| Formula | Space group | Case | Functional | Average volume per atom [A^3/atom] |
|---|---|---|---|---|
| Pt$_5$HgP | P4/mmm, no. 123 | - | DFT-PBE | 16.3 |
| BST50 | Fm$\bar{3}$m, no. 225 | P = 7.5 GPa | rigid-ion Morse (force field) | 12.0 |